{"compound": "gamma-InSe", "system": "substitutional Bi impurity at the Se site, Wyckoff 3a site, 3-fold coordinated by In, mean neighbour distance 2.65 Å", "method": "r²SCAN+rVV10", "nearest-neighbour Bi–In distance, charge state 0 [Å]": 2.84, "off-center displacement of Bi (charge state 0) [Å]": 0.44, "nearest-neighbour Bi–In distance, charge state -1 [Å]": 2.84, "off-center displacement of Bi (charge state -1) [Å]": 0.50}
{"compound": "Si-rich a-SiN:H with 13 at.% H (Si52N56H16 model)", "system": "reaction Si-Si + NH3 → Si-NH2 + H-Si of one molecule with one Si-Si bond, at one 2.36 Å bond picked as typical, with the attacked Si bonded to 1 H, 2 N and 1 Si, and the leaving Si to 3 N and 1 Si at angles of 104°, 107° and 116° to the bond, before the molecule comes", "method": "r²SCAN+rVV10", "remark": "the glass is a bond-switching model", "attacked-Si Bader charge [e]": 2.26, "net Bader charge on the departing Si [e]": 2.27}